Within HSE06, HfI2Cl2 [P2/c] is found to have a theoretical minimum direct energy gap of 3.38 eV, a theoretical Eg^SOC of 3.18 eV and a theoretical direct band gap with SOC of 3.22 eV.